Simulation summary

HISS gives the (101) surface of AuIn8 [I4/mmm] (8.2 Å film) (remark: doubtful: it includes the strain energy of another functional's geometry) a surface energy of 0.37 J m⁻².